{"compound": "Hg2SiGeS2", "space_group": "#7", "method": "DFT-PBEsol", "E_mix (ref. HgGeS and HgSiS, both Pmn21) [meV/atom]": -3.684}